Compound, Symmetry, System, Functional, Remark, Result
rhombohedral ordered OsGe0.25Si0.75, No. 166, -, DFT (r2SCAN), -, shear modulus 126 GPa; Young's modulus 333 GPa
Cd3MoN4, I-42m, -, hybrid DFT (HSE06), -, theoretical least direct gap 2.81 eV; theoretical band gap with spin-orbit coupling 2.19 eV
monoclinic BeN3PZn, No. 9, (0 1 0) surface plane, DFT (r2SCAN), -, surface energy 1.73 J/m²
orthorhombic Al2Ca3Ge2, No. 71, (0 0 1) surface plane, DFT (r2SCAN), -, surface energy 0.54 J/m²
triclinic NbO7PTi, No. 1, -, DFT (r2SCAN), -, formation energy -2.84 eV per atom
hexagonal Nb3O6Sr, No. 174, -, DFT (r2SCAN), -, volume 14.3 Å³ per atom
K2TaNbTe4, P-6m2, -, r2SCAN+rVV10, -, theoretical band gap 0.73 eV
triclinic AuLa7Ni8O32, No. 1, -, r2SCAN+U, -, volume 13.0 Å³ per atom
cubic BCeIr3, No. 221, (1 0 0) surface plane, "PET-MAD, on structures that it relaxed and DFT didn't", "on the CeIr side of (100), next to Ce and Ir", "barrier to splitting gaseous N2 by a learned potential, which relaxed the structures 0.13 eV; barrier to splitting adsorbed N2 by a learned potential, which relaxed the structures 1.43 eV; transition-state energy for splitting N2 by a learned potential, which relaxed the structures 0.13 eV; energy of N2's fragments side by side by a learned potential, which relaxed the structures -0.78 eV"
rhombohedral Ni4Sr3, No. 166, -, r2SCAN+rVV10, -, net magnetic moment 0.00 μB per atom
Ga2AlN3, Cmc21, (310) surface, r2SCAN+rVV10, -, surface energy 2.26 J/m²
CuZn2Al, R3m, no spin, DFT (r2SCAN), -, volume 15.1 Å³ per atom